compound; symmetry; system; theory; remark; result
Ti3Te; -; (111) film, about 7 Å thick, with Zr for the outermost Ti; r2SCAN meta-GGA; -; E_vac − EF 3.9 eV
Ti5NbAl6; Immm; -; HSEsol; -; computed band gap 0.0 eV
CsAuClF2; C2/m; -; PET-MAD-S 1.6 (machine-learned potential); -; frequency of the lowest Γ-point optical mode (negative values denote imaginary frequencies) 29.71 cm^-1
copper(II) metasilicate (CuSiO3); Pmma; substitutional lithium impurity at the silicon site (Li(Si)), 25% Li substitution; r²SCAN+D3(BJ); not the ground state; "lattice parameter along the a axis 8.010 Å; unit-cell parameter b 2.845 Å; c 4.582 Å; mean dopant–neighbour distance over the 4 closest atoms 1.806 Å; atomic volume change ΔΩ/Ω0 -7.110 %"
Zr3SOSe3Te; Cm; -; MS-B86bl; -; average DOS within approximately ±0.4 eV of the Fermi level 0.152 states/eV per atom
PdBi2MnO6; R3; substitutional iron impurity at the manganese site (Fe(Mn)), 1/4 substitution; r²SCAN+rVV10; "not the ground state; doubtful: the cells may be in different spin or electronic states, so their differences needn't come from the stated change"; total magnetization of the cell 17 μ_B
ordered InAs0.2Sb0.8; I-4; substitutional tin impurity at the antimony site (Sn(Sb)), 1/12 substitution; HSE06 hybrid DFT; -; computed E_gap (HOMO-LUMO) 0.000 eV
Pb2PdCl6(001) surface; P21/c; 12.1 Å thick film; HSE06 hybrid DFT; -; "average nearest-neighbor distance 2.482 Å; slab thickness between the outermost nuclei 10.80 Å; smallest interatomic separation 2.301 Å"
Fe3Al; Fm-3m; neutral Al-on-Fe antisite (next to 8 Fe), 32-atom cell; r2SCAN meta-GGA; -; "average outward displacement of the defect's nearest neighbors -0.010 Å; largest displacement of a host atom 0.027 Å"
ScSe5; Cmcm; two-dimensional (2D) nanosheet, 2 layers thick; rVV10; doubtful; cleavage energy Ecl 0.3 J/m²
Ti8Al3Ga3; C2/m; -; DFT (PBEsol); -; atomic volume 16 Å³ per atom
Tl2HgSiTe4; I-42m; -; DFT (PBEsol); -; "elastic tensor component C33 55.86 GPa; elastic tensor component C44 11.39 GPa; Poisson's ratio (Hill) 0.316; vL (polycrystal) 2.309 km/s; vt (polycrystal) 1.199 km/s; θD from elastic constants 128.2 K"
ordered SrSe0.8Te0.2(001) surface; I4/m; 9.4 Å thick film; r2SCAN meta-GGA; -; E_vac − E_CBM 2.0 eV
T-yttrium orthoniobate(001) surface; -; 10.9 Å thick film; DFT-LDA; -; E_vac − E_CBM 3.8 eV
CaMg2LaAg4; R-3m; -; r²SCAN+D4; -; average DOS within approximately ±0.4 eV of the Fermi level 0.538 states/eV per atom
CoPtNi2; I-4m2; -; DFT-LDA; -; "average DOS within approximately ±0.2 eV of the Fermi level 1.335 states/eV per atom; ⟨vF⟩ 2.527 10⁵ m/s; spin polarisation near the Fermi level -59.41 %; largest atomic spin magnetic moment 1.744 μ_B"